Computed values

PBE+D3(BJ) run on TaPtS3Se (space group P3m1), N_{S} defect (site 2 of 3), 1-in-12 replacement finished: D(E) averaged from about 0.4 eV below to about 0.4 eV above EF = 0.360 states/eV per atom